Simulation summary

Q: What does PBEsol (partly with r2SCAN force constants) + T-matrix and Boltzmann transport give for substitutional iron on the gallium site in beta-Ga₂O₃ [C2/m] (octahedral Ga site, neutral, 5 unpaired electrons, 1e20 defects/cm³, averaged over directions) (remark: the same calculation in r2SCAN missed its lab check; leaves out scattering by the defect's spin or reorientation; the change in the bonds probably reaches beyond the atoms calculated)?
A: The κ_ph at T = 200 K is 28.3 W/(m K), the κ_ph at T = 400 K is 12.1 W/(m K) and the κ_ph at T = 600 K is 7.78 W/(m K).

Q: What does PBEsol (partly with r2SCAN force constants) + T-matrix and Boltzmann transport give for substitutional silver on the silicon site in zinc-blende SiC (neutral, 3 unpaired electrons, 1e20 defects/cm³) (remark: the same calculation in r2SCAN missed its lab check; leaves out scattering by the defect's spin or reorientation; may not be converged in the phonon mesh; from a small supercell, whose images affect the defect strongly)?
A: The κ_ph at T = 200 K is 246 W/(m K), the κ_ph at T = 400 K is 152 W/(m K) and the κ_ph at T = 600 K is 111 W/(m K).

Q: What does PBEsol (partly with r2SCAN force constants) + T-matrix and Boltzmann transport give for As on Mg's site in MgO [Fm-3m] (charge +1, no free-carrier scattering, 1e20 defects/cm³) (remark: the same calculation in r2SCAN missed its lab check on dopants that give free carriers; the defect's scattering is probably a little low)?
A: The κ_ph at T = 200 K is 62.1 W/(m K), the κ_ph at T = 400 K is 32.4 W/(m K) and the κ_ph at T = 600 K is 21.3 W/(m K).

Q: What does HSE06 (partly with r2SCAN force constants) + T-matrix and Boltzmann transport give for W on C's site in C [Fd-3m] (neutral, 2 unpaired electrons, 1e20 defects/cm³) (remark: the same calculation in r2SCAN missed its lab check; leaves out scattering by the defect's spin or reorientation; from a small supercell, whose images affect the defect strongly)?
A: The κ_ph at T = 200 K is 473 W/(m K), the κ_ph at T = 400 K is 431 W/(m K) and the κ_ph at T = 600 K is 406 W/(m K).